Simulation summary

We ran r2SCAN molecular dynamics on the recoil ejection of TiO from the surface of TiN(100) with O on N sites, 5.6 per nm², starting from the bare surface (single trajectory, E_recoil = 11.17 eV, TiO with its bridging ligands kicked collectively along the outward normal, 3 Ti–N + 1 Ti–O + 4 O–Ti bonds to the surface, Ti depth 0.27 Å below the top atom, cell area 0.71 nm², 0 K) and found that its spin magnetic moment within the atom-centered spheres of the TiO at 9.2 fs into the trajectory is 0.78 μ_B, its spin magnetic moment within the atom-centered spheres of the TiO at 19.35 fs into the trajectory is 1.18 μ_B, its spin magnetic moment within the atom-centered spheres of the TiO at 30.47 fs into the trajectory is 1.45 μ_B, its spin magnetic moment within the atom-centered spheres of the TiO at 43.15 fs into the trajectory is 1.34 μ_B, its spin magnetic moment within the atom-centered spheres of the TiO at 60.35 fs into the trajectory is 1.24 μ_B and its spin magnetic moment within the atom-centered spheres of the TiO at 79.23 fs into the trajectory is 1.74 μ_B.